Calculated properties

PET-OMat-S (machine-learned potential) gives rock salt ScS (Fm-3m, No. 225) (+1.2% [110] uniaxial strain) a total energy per atom referenced to zero strain of 0.607 meV per atom and an applied uniaxial stress (σ > 0 for tension) of 0.900 GPa.
DFT (r2SCAN) gives ScAl2N3 (P-6m2, No. 187) (remark: without LO-TO splitting) an ω_max(Γ) of 801 cm^-1.
DFT-PBEsol predicts that Ti2ZnSn (I-4m2, No. 119) (remark: without LO-TO splitting) has an ω_max(Γ) of 278 cm^-1.
DFT-PBEsol predicts that AgAlSe2 (P3m1, No. 156) (+1.5% axial strain along [1-100] at fixed cross-section) has a total energy per atom referenced to zero strain of 1.454 meV per atom and an applied uniaxial stress (σ > 0 for tension) of 1.513 GPa.
DFT (r2SCAN) gives B6N5P (Pmm2, No. 25) a lattice parameter a of 2.668 angstrom, a cell length b of 8.091 angstrom, a cell length c of 3.769 angstrom, a mass per unit volume of 3.385 g/cc and a mean nearest-neighbour distance of 1.603 angstrom.
TM predicts that InGaSb2 (R3m) (remark: doubtful: the cell isn't fully relaxed) has a V/N of 31.3 Å^3/atom.
DFT-PBEsol gives CsRbSbF5 (Amm2, No. 38) (biaxially strained by +1.6% in the (100) plane, cell otherwise fixed) a total energy per atom referenced to zero strain of 1.117 meV per atom and a mean in-plane normal stress in the tension-positive convention of 0.521 GPa.
hybrid DFT (HSE06) gives In2AlGaSe4 (C2, No. 5) a frequency of the highest optical mode at Γ in the computed cell of 383.7 cm^-1.
DFT (r2SCAN) predicts that VMo (P4/nmm) (2 + 2 superlattice) has a V/N of 14.3 Å^3/atom.
DFT (r2SCAN) gives BaSrSn2Te4 (P2/m, No. 10) a hole eff. mass (directional harmonic avg.) of 0.323 m_0.
MACE-MPA-0 (machine-learned potential) predicts that Ba2Sr2As2O (I4/mmm) has a V/N of 30.3 Å^3/atom.
PET-OMat-S (machine-learned potential) predicts that InAl4N5 (Imm2, No. 44) has a Hill shear modulus of 105.0 GPa, a modulus of elasticity (Hill average) of 262.2 GPa, a ν (Hill average) of 0.249, an estimated Vickers hardness (empirical correlation) of 15.86 GPa, an aggregate compressional wave velocity V_P of 8.645 km s⁻¹ and a v_t (polycrystal) of 5.000 km s⁻¹.